r²SCAN predicts that Ta2Nb in I4/mmm has a wavelength of the dip in reflectivity of 570 nm and a reflectivity at the dip of 40 %.

HSE06 predicts that Eu3As2S8 in R-3c has a computed E_gap of 1.62 eV.

r2SCAN+rVV10 predicts that TlSbSe2 in P21/m has an energy spacing of the two uppermost valence bands of 0.15 eV.

r2SCAN+U gives KVHSe2O7 in P21/m a cell volume per atom of 13.9 A^3/atom.

r²SCAN gives HfZr12Al3 in P4/mmm a distance between the nearest zirconium and aluminum atoms of 3.09 Å, a smallest zirconium–zirconium separation d_min of 3.09 Å and a distance between the nearest hafnium and zirconium atoms of 3.12 Å.

r²SCAN predicts that CuCoTe4 in C2/m has an unscreened Drude plasma frequency ħω_p of 3.76 eV, a smallest principal Drude plasma energy ħω_p of 2.46 eV, an energy of the lowest plasmon mode of 17.80 eV, a −ε_1/ε_2 at 633 nm of 0.30, a solar absorptivity of the opaque material of 39 % and a luminous transmittance T_lum for a 10 nm thin film of 22 %.

r2SCAN+rVV10 gives CaZn2BiSb in P3m1 a distance between the nearest zinc and antimony atoms of 2.71 Å, a distance between the nearest zinc and bismuth atoms of 2.74 Å and a distance between the nearest calcium and antimony atoms of 3.20 Å.

r2SCAN+rVV10 gives P2Se in C2/m an energy above hull (E_hull) of 91 meV atom⁻¹, a cohesive energy of the solid of 3.23 eV atom⁻¹ and a crystal density of 3.05 g/cm3.

r²SCAN gives PuTiF7 in P21 an enthalpy of formation of -3.89 eV atom⁻¹.

r²SCAN gives Hf2NbGe6 in C222 a Hf 5d partial density of states at the Fermi level per eV per Hf atom of 0.46, a Nb 4d partial density of states at the Fermi level per eV per Nb atom of 0.58, a Ge 4s partial density of states at the Fermi level per eV per Ge atom of 0.019 and a Ge 4p partial density of states at the Fermi level per eV per Ge atom of 0.13.

r²SCAN predicts that AgCuPO4 in P21/c has a C44 of 43.9 GPa, a C55 of 32.7 GPa, a C66 of 26.8 GPa, a C15 of -32.1 GPa, a C25 of -13.6 GPa and a C35 of -33.1 GPa.

r2SCAN+rVV10 gives Cs3Rb3CdBr8 in R-3m a conduction-band density-of-states effective mass of 0.52 m₀, a conduction band effective density of states N_c at 300 K of 9.4e+18 cm^-3, an energy separation to the next conduction band of 1.59 eV, a hole effective mass of 27 m₀, a valence band DOS mass of 21 m₀ and an effective density of states at the valence band edge at 300 K of 2.5e+21 cm^-3.

r2SCAN+rVV10 predicts that Ba2YTe3 in C2/m has an enthalpy of formation of -1.89 eV atom⁻¹.

r²SCAN gives Mg3AgAu in Pm-3m a distance between the nearest magnesium and gold atoms of 2.80 Å, a distance between the nearest magnesium and silver atoms of 2.91 Å and a smallest magnesium–magnesium separation d_min of 3.01 Å.

r2SCAN+rVV10 gives formic acid (CH2O2) an effective mass of electrons of 3.10 m₀.

r2SCAN+rVV10 predicts that Sr4BiNTe in I4mm has a Te 5s orbital occupancy per atom of 1.8, a centroid of the occupied Te 5s PDOS (E_VBM = 0) of -11.21 eV, a Te 5p orbital occupancy per atom of 5.3 and a centroid of the occupied Te 5p PDOS (E_VBM = 0) of -2.90 eV.

r²SCAN gives Ti4SnC2 in R-3m a wavelength of the dip in reflectivity of 560 nm and a reflectivity at the dip of 40 %.

r2SCAN+U gives NiPtO4 in I4_1md a site-resolved magnetic moment (Ni) of 1.33 μB and a site-resolved magnetic moment (Pt) of 0.30 μB.

r2SCAN+rVV10 shifted to the HSE06 gap predicts that Na2SnTeS4 in I-4 has a computed absorption onset energy minus bandgap of 0.06 eV, an energy at which direct absorption first reaches 10 per micrometre of 2.77 eV, a direct absorption coefficient at 589 nm of 0.00 per μm and an ideal PCE at 0.5 μm absorber thickness (direct transitions only) of 9.2 %.

r²SCAN predicts that Mn2PdPt9 in P4/mmm has an average Bader charge of Mn of 1.14 e, an average Bader charge of Pd of 0.17 e and an average Bader charge of Pt of -0.27 e.

r2SCAN+rVV10 gives Ag3AsSe4 in Pmn2_1 a conduction-band density-of-states effective mass of 0.14 m₀, a conduction band effective density of states N_c at 300 K of 1.4e+18 cm^-3, an energy separation to the next conduction band of 0.55 eV, a hole effective mass of 1.1 m₀, a valence band DOS mass of 2.4 m₀ and an effective density of states at the valence band edge at 300 K of 9.5e+19 cm^-3.

r2SCAN+rVV10 predicts that SbTe3 in P4/mmm has a CIE L* of 98, a CIE a* of 0.00, a b* of 1 and a C* (CIELAB color) of 1.

r2SCAN+rVV10 predicts that C10H7NS in P-1 has an effective electron mass at 12° to the a* axis of 2.6 m₀, an electron effective mass along a direction 12° from [001] of 4.1 m₀ and an effective mass of electrons (7° from the normal to the a–c plane) of 21 m₀.

r2SCAN+U predicts that double perovskite Sr2YMoO6 has a principal component of the electric field gradient at the strontium site of -4.99 ×10²¹ V/m², a (V_xx − V_yy)/V_zz at the Sr site of 0.39, a magnitude of the Sr quadrupole coupling constant of 36.8 MHz, a position of the highest-frequency peak in the strontium NQR spectrum of 6.06 MHz, a principal component of the electric field gradient at the yttrium site of 5.37 ×10²¹ V/m² and a (V_xx − V_yy)/V_zz at the Y site of 0.32.